Simulation summary

Br2Cl4Rb2Sn [I4/mmm] | DFT-LDA | electron effective mass m* 0.33 m₀
CoSeBr [C2/m], sheet, 4 layers | r2SCAN+rVV10 (remark: doubtful) | electron effective mass m* 0.44 m₀
At4CdSn [P21/m] | rVV10 | electron effective mass m* 0.23 m₀
Bi2O2Sr2Te3 [C2/m] | DFT (PBEsol) | electron effective mass m* 0.34 m₀
Ca2InLaSe4 [P2/m] | MS1 (remark: doubtful: the gap is so narrow that the bands may be inverted) | electron effective mass m* 0.55 m₀
I2PdSe6 [P-1], sheet, 3-layer slab | rVV10 (remark: doubtful) | electron effective mass m* 4.26 m₀
CdMg2O3 [Cmc21] | r2SCAN meta-GGA | electron effective mass m* 0.33 m₀
AgK2Li3O8V2 [P-4] | r2SCAN meta-GGA | electron effective mass m* 2.25 m₀
S4TeZr [P2/m], sheet, 1-layer | HISS+SOC (remark: doubtful) | electron effective mass m* 0.24 m₀
In2PSb [I-42d] | HSE06 hybrid DFT | electron effective mass m* 0.05 m₀
AsF5ORb2 [I4mm] | r2SCAN meta-GGA | electron effective mass m* 0.79 m₀
Ge2P6SiZn3 [C2] | MN12-SX | electron effective mass m* 0.20 m₀
Al2InN4Y [P2/m] | r2SCAN meta-GGA (remark: doubtful) | electron effective mass m* 0.32 m₀
Ba2S2Se3Si [Cm] | DFT (PBEsol) | electron effective mass m* 1.43 m₀
Rb2ScSbTe4 [P2/m] | DFT (PBEsol) | electron effective mass m* 0.20 m₀
AgLi5S6Se2V2 [Cm] | r2SCAN meta-GGA | electron effective mass m* 2.47 m₀
BeZn3SeTe3 [Cm] | DFT (PBEsol) | electron effective mass m* 0.15 m₀
AsO4Sc [Cmcm] | DFT (PBEsol) | electron effective mass m* 0.73 m₀
CoIr3P4Sb4 [P1] | AK13 (remark: doubtful) | electron effective mass m* 0.45 m₀
Cs2Te3 [Immm] | r2SCAN meta-GGA | electron effective mass m* 0.27 m₀
BrOSc [Pmmn], sheet, 3-layer slab | DFT-LDA | electron effective mass m* 1.00 m₀
Cl6CsNaRbY [F-43m] | DFT (PBEsol) | electron effective mass m* 1.38 m₀
Zr2SiGeO8 [I-4m2] | SOGGA (remark: doubtful) | electron effective mass m* 1.46 m₀
RbCdBiBr2Cl4 [C2] | DFT (PBEsol) (remark: doubtful) | electron effective mass m* 0.98 m₀
Cd3Mg4Te8Zn [C2] | SCAN+rVV10 | electron effective mass m* 0.15 m₀
GeMg2O4 [Fd-3m] | DFT-LDA | electron effective mass m* 0.33 m₀
NiO4Zn3 [Cmmm] | DFT (PBEsol) (remark: not the ground state; doubtful) | electron effective mass m* 0.22 m₀
AlGaSb2 [I-42d] | MS0 | electron effective mass m* 0.16 m₀
Ba2Zr3O8 [C2/m] | DFT (PBEsol) | electron effective mass m* 1.40 m₀
GeO4V [I41md] | r2SCAN meta-GGA (remark: doubtful) | electron effective mass m* 2.54 m₀
Mo2SeTe3 [P2/m], sheet, 4-layer slab | HSE06 hybrid DFT | electron effective mass m* 0.55 m₀
FeH6MgRb2 [P-3m1] | DFT (PBEsol) | electron effective mass m* 1.56 m₀